Simulation summary

According to ωB97X-D3(BJ), the pre-reaction complex of the gas-phase protolysis CuCl + HBr → CuBr + HCl (S = 0) has a separation of the hydrogen and chlorine atoms between which the reaction forms a bond of 4.80 Å and a Mayer bond order for the hydrogen–chlorine bond established in the course of the reaction of 0.00. At the LAK on r2SCAN geometries level, C2/m β-Ga2O3 with 4.17% V-for-Ga substitution (1.6×10²¹ dopants per cm³) (neutral impurity under periodic boundary conditions, site surrounded by 6 O, site-symmetry group m (C_s), cell held at the undoped r2SCAN lattice, without spin-orbit coupling) (remark: not checked against measurements) shows a ⟨E⟩ − E_VBM of the lowest majority-spin V d conduction-band level of 3.62 eV, a bottom of the lowest majority-spin V d level in the conduction band, above the valence band edge of 3.56 eV, a lowest majority-spin V d CB resonance, upper edge above E_v of 3.65 eV, an occupation of the lowest conduction-band V d level in the majority spin channel of 0.0 % and a localization on V of the lowest majority-spin V d level in the CB of 86 %. At the r2SCAN on HSE06 geometries level, Mg on Si's site next to Mg on Si's site in 4H-SiC (P63mc) (4H polytype, charge 0, spin 2, on the hexagonal site of Si and the quasi-cubic site of Si, about C1 symmetry, nucleus: Mg with 4 C at 2.06 to 2.13 Å, part of the defect, 2.06 Å from the atom with the most spin) (remark: a state with opposed spins is lower; the ground state is unsure; the isotropic part lacks core polarization) shows a ²⁵Mg isotropic hyperfine coupling constant of 3.13 MHz and a ²⁵Mg axial hyperfine parameter b (A∥ = a + 2b) of 0.59 MHz. According to rev-vdW-DF2//r2SCAN+rVV10, the etch step CCl4(g) → CCl3 (on 2 Rh) + Cl (on 3 Rh), where the CCl3 is held only through its Cl, with no bond from its C to the surface (CCl4 breaking its C-Cl bond) on clean Rh(111) slab (0.99 nm² surface cell) (remark: not checked against measurements; a far lower form of the product probably exists; its electronic state is in doubt; r2SCAN+rVV10's magnetism here may be an artefact) has a transition-state energy relative to the final state, E_TS − E_FS of 0.34 eV. According to DFT (PBEsol), a single W adatom on Cu(100) with Ge in a quarter of its top layer (remark: not checked against measurements; the adatom is metastable, as it's lower once it enters or rearranges the surface; it may sink or react before it hops; functionals disagree on its spin; the added element's arrangement is assumed) has an exchange diffusion barrier with a surface atom of 0.080 eV. At the r2SCAN+rVV10 level, a free-standing (101) slab of polar orthorhombic (Pca21) ZrO2 with 8 cation layers (polar axis along c, 3 O replaced by NH on each surface per 37 Å² cell) (remark: not checked against measurements; includes the effect of the field from its faces' net charge; it may have no barrier to the lower form; only metastable) shows an excess energy normalised to surface area, averaged over both sides, taking the crystal and free NH3 and H2O at 0 K as zero of 3.397 J/m², a total energy referenced to the monoclinic (P21/c) bulk crystal and isolated NH3 and H2O at T = 0 K of 1017.6 meV per cation and a ΔE above the lowest-energy configuration found for the same film of 54 meV per cation. According to ωB97X-D3(BJ), gas-phase Sn(N(CH3)2)4 + CH3 -> Sn(CH3NCH2)(N(CH3)2)3 + CH4 has a Δ‡S at 298 K and 1 bar (doublet PES, referenced to separated reactants) of -126.6 J/(mol K) and a ZPE contribution to ΔH‡ relative to the separated reactants on the doublet surface of -1.2 kJ mol⁻¹. According to HSE06 hybrid DFT, iron at an interstitial site (Fe_i) in wurtzite beryllium monoxide (P63mc) (remark: a lower state may be missing; the guest may have taken a host atom's site; this method missed its lab check on levels) has a ZPL of the conduction-band-to-defect transition (initial charge state +2) of 5.20 eV, a relaxation energy E_rel (electron capture, initial charge +2) of 1.08 eV, an average vibrational quantum for electron capture by a centre of charge +2 of 106 meV, a lower-bound Huang-Rhys factor for capture of an electron by the defect with charge +2 of 10.1, a classical barrier for electron capture by multiphonon emission at a center of charge +2 of 3.95 eV and a peak photon energy emitted if electron capture by the +2 charge state is radiative of 4.13 eV. According to LAK on r2SCAN geometries, an In atom (with a share of the trapped electrons; neighbours O at 2.12, 2.37, 2.39, 2.40 and 2.50 Å; nearest metal Zn at 2.70 Å; 2.66 Å from the defect) at interstitial H (charge -1; as a hydroxyl; nearest metals Zn at 2.5 Å, Zn at 2.5 Å, In at 2.7 Å, Ga at 2.7 Å and Zn at 3.2 Å) in amorphous In-Ga-Zn oxide (In:Ga:Zn = 2:1:3) (remark: such values missed their lab check, which had only other elements; a learned potential made the glass; it may ionize in a larger cell; metals trap two of the electrons, and in HSE06 such forms are almost never as stable as charge +1) has a C_Q(¹¹⁵In) of -229 MHz and an asymmetry η_Q of the quadrupole coupling tensor of 0.38. At the HSE06 hybrid DFT level, the lanthanum-yttrium pair (La_Hf–Y_Hf) in zircon-type hafnium(IV) silicate (charge 0, spin 1, about C1 symmetry, nucleus: O with 1 Si at 1.65 Å and 1 Hf at 2.09 Å, with the most spin) (remark: the defect's images may have set the spin's place) shows a local p-channel spin population (PAW-sphere projection) of 0.481 electrons. At the spin-polarized r2SCAN+rVV10 on geometries relaxed without spin level, a wurtzite Al0.67Sc0.33N(0001) capacitor with short-circuited Pt(111) electrodes (8 cation planes thick, ordered alloy with zigzag chains of the rarer cation, fcc Pt strained to fit the film, abrupt single-domain model, with Hf in place of all the outermost cations at its top interface, at the bottom electrode) (remark: the same calculation in r2SCAN+rVV10 missed its lab check; includes any change in the interface's bonding) shows a Δφ_Bn on switching P from pointing toward the electrode to pointing away from it of -0.33 eV. At the rev-vdW-DF2 level, the band of the bend of SiH bonded to three Si (4 modes per cell) at the reacting site after the step Si-H* + Hf(NEt2)4 → Si-Hf(NEt2)3* + HNEt2 on H-passivated Si(100)-2×1 surface made up of H–Si–Si–H dimers (cell area 1.2 nm²) (remark: not checked against measurements; the product may have lower forms) shows a surface-normal component of the infrared intensity per cell of 0.6 km/mol.